| crystal | symmetry | case | functional | remark | γ (relative to bulk and molecular H₂) [J m-2] |
|---|---|---|---|---|---|
| (11-20) Si₃Ge₂Sn surface | P3m1 | hydrogen-terminated film, 4.0 Å thick | DFT-PBEsol | - | 0.218 |
| lonsdaleite (C) | P6₃/mmc | (10-10) slab, hydrogen-terminated film, 17.4 Å thick | revPBE | doubtful: it includes the strain energy of another functional's geometry | -0.588 |
| (10-10) 4H-SiC surface | - | hydrogen-terminated film, 10.7 Å thick | DFT-PBEsol | - | -0.004 |
| SnSi2Ge3 | P3m1 | (11-20) surface, 6.1 Å film, hydrogen-capped | DFT (LDA) | doubtful: it includes the strain energy of another functional's geometry | 0.066 |
| diamond cubic Si | Fd-3m | (001) surface, 9.6 Å film, hydrogen-capped | SCAN | doubtful: it includes the strain energy of another functional's geometry | 0.441 |
| (0001) SnGe surface | R-3m | hydrogen-terminated film, 14.1 Å thick | DFT (r2SCAN) | doubtful: it includes the strain energy of another functional's geometry | 0.448 |
| hexagonal-diamond Ge | P63/mmc | (0001) surface, 13.2 Å film, hydrogen-capped | WC | doubtful: it includes the strain energy of another functional's geometry | 0.219 |
| (11-20) SnSi₃ surface | P3m1 | hydrogen-terminated film, 4.0 Å thick | MACE-MPA-0 (machine-learned potential) | - | 0.044 |
| (110) zinc-blende SiGe surface | F-43m | hydrogen-terminated film, 11.8 Å thick | SevenNet-0 (machine-learned potential) | - | 0.138 |
| GeSi3 | C2/m | (001) surface, 20.0 Å film, hydrogen-capped | DFT-PBE | - | 0.503 |
| (100) GeSi₅ surface | Imm2 | hydrogen-terminated film, 5.8 Å thick | PET-OMAD-S (machine-learned potential) | - | 0.166 |
| (11-20) SnSiGe₂ surface | R3m | hydrogen-terminated film, 6.2 Å thick | DFT-PBEsol | - | 0.268 |